rev-vdW-DF2//r2SCAN+rVV10 predicts that GeH4 adsorbed on methylated amorphous SiO<sub>2</sub> with 2.8 Si-CH<sub>3</sub>/nm² and 1.4 OH/nm² (model of SiOCH) (1.45 nm² surface unit cell) (remark: not checked against measurements; one patch of a glass that a learned potential made; the slab may have a lower form) has a ΔE<sub>ads</sub> for the molecularly adsorbed state (negative = stable) of -0.29 eV. optB88-vdW//r2SCAN+rVV10 gives (cyclopentadienyl)tris(dimethylamido)hafnium adsorbed on a full inhibitor layer of hexanethiol (bound by HexSH → C6H13S* + ½ H2; 6.1 per nm²), less one molecule per cell, on bare (111) face of copper (1.48 nm² surface unit cell) (remark: not checked against measurements) a ΔE<sub>ads</sub> for the molecularly adsorbed state (negative = stable) of -0.83 eV. r2SCAN+rVV10 gives bis(cyclopentadienyl)dihydridomolybdenum adsorbed on a full inhibitor layer of (dimethylamino)trimethylsilane (bound by SiMe3(NMe2) → SiC5H14N* + ½ H2; 2.0 per nm²), less one molecule per cell, on bare (110) face of molybdenum (1.54 nm² surface unit cell) (remark: not checked against measurements) a ΔE<sub>ads</sub> for the molecularly adsorbed state (negative = stable) of -2.67 eV. optB88-vdW//r2SCAN+rVV10 gives bis(ethylcyclopentadienyl)ruthenium adsorbed on a full inhibitor layer of aniline (bound by aniline + OH* → C6H6N* + H2O; 4.2 per nm²) on amorphous HfO<sub>2</sub> with 6.7 OH/nm² (1.19 nm² surface unit cell) (remark: not checked against measurements; one patch of a glass that a learned potential made) a ΔE<sub>ads</sub> for the molecularly adsorbed state (negative = stable) of -1.01 eV. r2SCAN+rVV10 predicts that (2,4-dimethylpentadienyl)(ethylcyclopentadienyl)ruthenium adsorbed on a full inhibitor layer of acetic acid (bound by AcOH + NH2* → C2H3O2* + NH3; 4.3 per nm²), less one molecule per cell, on amorphous Si3N4 with 4.3 NH2 and 4.3 NH per nm² (1.16 nm² cell) (remark: not checked against measurements; one patch of a glass that a learned potential made; the slab has a lower form) has a ΔE<sub>ads</sub> for the molecularly adsorbed state (negative = stable) of -1.01 eV. optB88-vdW//r2SCAN+rVV10 gives (dimethylamino)trimethylsilane adsorbed on Co native oxide surface model: wurtzite CoO(0001), 5.7 OH/nm², all bridging (1.40 nm² surface unit cell) (remark: not checked against measurements; this method nearly closes the oxide's gap) a ΔE<sub>ads</sub> for the molecularly adsorbed state (negative = stable) of -0.88 eV. optB88-vdW//r2SCAN+rVV10 gives H2 adsorbed on TiN(111) slab with NH groups filling all the positions that would continue the N sublattice (0.93 nm² surface unit cell) (remark: not checked against measurements) a ΔE<sub>ads</sub> for the molecularly adsorbed state (negative = stable) of -0.07 eV. r2SCAN+rVV10 predicts that bis(ethylcyclopentadienyl)ruthenium adsorbed on a full inhibitor layer of CF3COOH (bound by CF3COOH → C2O2F3* + ½ H2; 6.3 per nm²) on bare (0001) face of ruthenium (1.57 nm² surface unit cell) (remark: not checked against measurements) has a ΔE<sub>ads</sub> for the molecularly adsorbed state (negative = stable) of -0.85 eV. optB88-vdW//r2SCAN+rVV10 gives methanesulfonic acid adsorbed on bare (110) face of tungsten (1.13 nm² surface unit cell) (remark: not checked against measurements; a lower, reacted state exists) a ΔE<sub>ads</sub> for the molecularly adsorbed state (negative = stable) of -1.05 eV. optB88-vdW//r2SCAN+rVV10 predicts that Mo(CO)6 adsorbed on a full inhibitor layer of butyl(dimethylamino)dimethylsilane (bound by SiMe2(nBu)(NMe2) + H* → SiC6H15* + C2H7N; 2.7 per nm²) on amorphous Al2O3 with 7.2 OH per nm² (1.11 nm² cell) (remark: not checked against measurements; one patch of a glass that a learned potential made; the slab has a lower form) has a ΔE<sub>ads</sub> for the molecularly adsorbed state (negative = stable) of -0.65 eV.